First-principles data

crystal  symmetry  case  theory  remark  result
CaGeO3 (calcium metagermanate)  P-1  substitutional fluorine impurity at the oxygen site, site multiplicity 2, Wyckoff letter i, coordinates 0.36, 0.88, 0.62  r²SCAN with HSE06 band edges  -  (-/+) transition level above the valence band 3.71 eV; (-/+) transition level below the conduction band 1.51 eV
AgZnPO4 (silver zinc phosphate)  P21  silver self-interstitial  DD-RSH-CAM  -  (-/+) transition level above the valence band 5.01 eV; (-/+) transition level below the conduction band 1.16 eV
Cu2Ga2TeS3  C2  Si on Ga's site  HSE06  -  (-/+) transition level above the valence band 1.61 eV; (-/+) transition level below the conduction band 0.16 eV
YAgMgF6  P42nm  interstitial H  r²SCAN with HSE06 band edges  -  (-/+) transition level above the valence band 2.76 eV; (-/+) transition level below the conduction band 2.17 eV
PdF4 (palladium tetrafluoride)  Fdd2  substitutional oxygen impurity at the fluorine site, 16b site (0.11, 0.09, 0.26)  r²SCAN with HSE06 band edges  -  (0/+) donor level above the valence band 0.53 eV; donor ionization energy (0/+) 2.44 eV; acceptor ionization energy (-/0) 2.59 eV; (-/0) acceptor level below the conduction band 0.39 eV
t-selenium  -  substitutional oxygen  r²SCAN+rVV10 with HSE06 band edges  -  acceptor ionization energy (-/0) 1.02 eV; (-/0) acceptor level below the conduction band 0.55 eV; (2-/-) double acceptor level above the valence band 1.27 eV; (2-/-) double acceptor level below the conduction band 0.30 eV
Ti3Sn7O20  Cmmm  tin vacancy, Wyckoff 4l, x/a = 0, y/b = 0.5, z/c = 0.1  HSE06  -  (0/+) donor level above the valence band 1.35 eV; donor ionization energy (0/+) 2.36 eV; acceptor ionization energy (-/0) 1.43 eV; (-/0) acceptor level below the conduction band 2.28 eV
Zn3BeTe4  I-42m  tellurium vacancy  HSE06  further charges may be stable  (0/2+) transition level above the valence band 0.92 eV; (0/2+) transition level below the conduction band 1.86 eV; (2-/0) transition level above the valence band 1.76 eV; (2-/0) transition level below the conduction band 1.02 eV